{"formula": "germanium", "sg": "Ia3̄, No. 206", "case": "neutral Ge vacancy (Vac_Ge), 32-atom cell", "xc": "DFT-PBE", "density of states within about 0.4 eV of the Fermi level [states/eV per atom]": 0.229}
{"formula": "Ti₅Ge₃", "sg": "P6₃/mcm, No. 193", "case": "Ta at the Ti position (Ta_Ti) (8-fold site), 1 in 20", "xc": "DFT-PBEsol", "density of states within about 0.4 eV of the Fermi level [states/eV per atom]": 0.719}
{"formula": "CdCuSe₂", "sg": "R3m, No. 160", "case": "Cl at the Se position (Cl_Se) (next to 1 Cd and 3 Cu), 12.5% Cl", "xc": "DFT-PBEsol", "density of states within about 0.4 eV of the Fermi level [states/eV per atom]": 0.504}
{"formula": "cubic rhenium trioxide", "case": "Nb at the Re position (Nb_Re), 1 in 8", "xc": "DFT-r2SCAN", "remark": "doubtful", "density of states within about 0.4 eV of the Fermi level [states/eV per atom]": 0.244}
{"formula": "TaW₂Mo₂C₅", "sg": "P3m1, No. 156", "case": "Nb at the W position (Nb_W) (site 1 of 2), 1 in 8", "xc": "optB86b-vdW", "density of states within about 0.4 eV of the Fermi level [states/eV per atom]": 0.330}
{"formula": "Cd3SnTe4", "sg": "P4/mmm", "case": "In substituting for Sn, 1 in 4", "xc": "DFT-r2SCAN", "density of states within about 0.4 eV of the Fermi level [states/eV per atom]": 0.198}
{"formula": "lautite (CuAsS)", "xc": "DFT-r2SCAN", "density of states within about 0.4 eV of the Fermi level [states/eV per atom]": 0.074}
{"formula": "germanium antimonide", "sg": "P6₃/mmc, No. 194", "xc": "DFT-PBE", "density of states within about 0.4 eV of the Fermi level [states/eV per atom]": 0.484}